Simulation summary

- Ba2YGaTe5 (space group Cmc21), Si on Ga's site, in the growth that favours it most: r2SCAN+rVV10 with HSE06 band edges (remark: further charges may be stable) formation energy with Fermi level at valence band top (charge +1) -0.14 eV, formation energy with Fermi level at valence band top (charge 0) 0.54 eV
- C15 yttrium dialuminide, (111) face, top layer half a plane of Y, then 3 Al: r²SCAN work function 2.62 eV